Computed values

When an ordered monolayer of the thiol C6H6S (R-SH → RS* + ½ H2, R = phenyl) on pristine Ni(111) (3.85 molecules per square nanometre, with 2 in the computational cell) is calculated with rev-vdW-DF2 (remark: not checked against measurements; uncertain by about 0.2 μB; a ring has leant over, and binds through its carbons), the ΔM<sub>spin</sub> of the FM slab upon adsorption is -0.7 μB per molecule.